{"formula": "cubic LiCa2Tl", "sg": "Fm-3m", "xc": "HSE06 with spin-orbit coupling", "HSE06+SOC band gap [eV]": 0.00, "E_inv (HSE06, negative for inverted bands) [eV]": -0.10, "topologically nontrivial band gap calculated with HSE06 [eV]": 0.00}
{"formula": "cubic CsSnI3", "sg": "Pm-3m", "xc": "HSE06 with spin-orbit coupling", "HSE06+SOC band gap [eV]": 0.08, "E_inv (HSE06, negative for inverted bands) [eV]": 0.08, "topologically nontrivial band gap calculated with HSE06 [eV]": 0.00}
{"formula": "monoclinic Ta2TcSbS6", "sg": "C2/m", "xc": "HSE06 with spin-orbit coupling", "HSE06+SOC band gap [eV]": 0.46, "topologically nontrivial band gap calculated with HSE06 [eV]": 0.46}
{"formula": "monoclinic Tl5BiO4", "sg": "C2/m", "xc": "HSE06 with spin-orbit coupling", "HSE06+SOC band gap [eV]": 0.00, "E_inv (HSE06, negative for inverted bands) [eV]": -0.14}
{"formula": "K2PdPb", "sg": "Fm-3m", "xc": "HSE06 with spin-orbit coupling", "HSE06+SOC band gap [eV]": 0.00, "topologically nontrivial band gap calculated with HSE06 [eV]": 0.00}
{"formula": "rhombohedral ordered Cs0.5Li0.5Sn", "sg": "R-3m", "xc": "HSE06 with spin-orbit coupling", "HSE06+SOC band gap [eV]": 0.00, "E_inv (HSE06, negative for inverted bands) [eV]": 0.08, "topologically nontrivial band gap calculated with HSE06 [eV]": 0.00}
{"formula": "rhombohedral Sn4Sb2Se", "sg": "R-3m", "xc": "HSE06 with spin-orbit coupling", "HSE06+SOC band gap [eV]": 0.00, "E_inv (HSE06, negative for inverted bands) [eV]": -1.01, "topologically nontrivial band gap calculated with HSE06 [eV]": 0.00}
{"formula": "rhombohedral MgBiPo", "sg": "R-3m", "xc": "HSE06 with spin-orbit coupling", "HSE06+SOC band gap [eV]": 0.00, "topologically nontrivial band gap calculated with HSE06 [eV]": 0.00}
{"formula": "trigonal Ag8O3", "sg": "P-3m1", "xc": "HSE06 with spin-orbit coupling", "HSE06+SOC band gap [eV]": 0.00, "topologically nontrivial band gap calculated with HSE06 [eV]": 0.00}
{"formula": "hexagonal BaIn2Sb2", "sg": "P-6m2", "xc": "HSE06 with spin-orbit coupling", "HSE06+SOC band gap [eV]": 0.09, "E_inv (HSE06, negative for inverted bands) [eV]": -0.16}
{"formula": "trigonal LaBiI2F", "sg": "P-3m1", "xc": "HSE06 with spin-orbit coupling", "HSE06+SOC band gap [eV]": 0.47, "topologically nontrivial band gap calculated with HSE06 [eV]": 0.47}
{"formula": "hexagonal KHgBi", "sg": "P-6m2", "xc": "HSE06 with spin-orbit coupling", "HSE06+SOC band gap [eV]": 0.63}
{"formula": "CsLiBi2", "sg": "R-3m", "xc": "HSE06 with spin-orbit coupling", "HSE06+SOC band gap [eV]": 0.00, "E_inv (HSE06, negative for inverted bands) [eV]": -0.38, "topologically nontrivial band gap calculated with HSE06 [eV]": 0.00}
{"formula": "cubic YPtN", "sg": "F-43m", "xc": "HSE06 with spin-orbit coupling", "HSE06+SOC band gap [eV]": 0.00, "E_inv (HSE06, negative for inverted bands) [eV]": -3.31, "topologically nontrivial band gap calculated with HSE06 [eV]": 0.00}
{"formula": "SrPb2As2", "sg": "R-3m", "xc": "HSE06 with spin-orbit coupling", "HSE06+SOC band gap [eV]": 0.19, "E_inv (HSE06, negative for inverted bands) [eV]": -0.29}
{"formula": "trigonal Sb2PoTe2", "sg": "P-3m1", "xc": "HSE06 with spin-orbit coupling", "HSE06+SOC band gap [eV]": 0.11, "E_inv (HSE06, negative for inverted bands) [eV]": -0.11, "topologically nontrivial band gap calculated with HSE06 [eV]": 0.11}
{"formula": "monoclinic SrLaHg2As3", "sg": "P2_1/m", "xc": "HSE06 with spin-orbit coupling", "HSE06+SOC band gap [eV]": 0.00, "E_inv (HSE06, negative for inverted bands) [eV]": -0.01, "topologically nontrivial band gap calculated with HSE06 [eV]": 0.00}
{"formula": "rhombohedral SnF", "sg": "R-3m", "xc": "HSE06 with spin-orbit coupling", "HSE06+SOC band gap [eV]": 0.00, "topologically nontrivial band gap calculated with HSE06 [eV]": 0.00}
{"formula": "orthorhombic ZrTe5", "sg": "Cmcm", "xc": "HSE06 with spin-orbit coupling", "HSE06+SOC band gap [eV]": 0.00, "E_inv (HSE06, negative for inverted bands) [eV]": -0.58, "topologically nontrivial band gap calculated with HSE06 [eV]": 0.00}
{"formula": "rock-salt SnSe", "xc": "HSE06 with spin-orbit coupling", "HSE06+SOC band gap [eV]": 0.20, "E_inv (HSE06, negative for inverted bands) [eV]": -0.56, "topologically nontrivial band gap calculated with HSE06 [eV]": 0.00}
{"formula": "rhombohedral PbSnTe2", "sg": "R-3m", "xc": "HSE06 with spin-orbit coupling", "HSE06+SOC band gap [eV]": 0.07, "E_inv (HSE06, negative for inverted bands) [eV]": 0.07, "topologically nontrivial band gap calculated with HSE06 [eV]": 0.00}
{"formula": "rhombohedral BiAlTe", "sg": "R-3m", "xc": "HSE06 with spin-orbit coupling", "HSE06+SOC band gap [eV]": 0.00, "topologically nontrivial band gap calculated with HSE06 [eV]": 0.00}
{"formula": "orthorhombic Sr2Pb", "sg": "Pnma", "xc": "HSE06 with spin-orbit coupling", "HSE06+SOC band gap [eV]": 0.10, "E_inv (HSE06, negative for inverted bands) [eV]": 0.10, "topologically nontrivial band gap calculated with HSE06 [eV]": 0.00}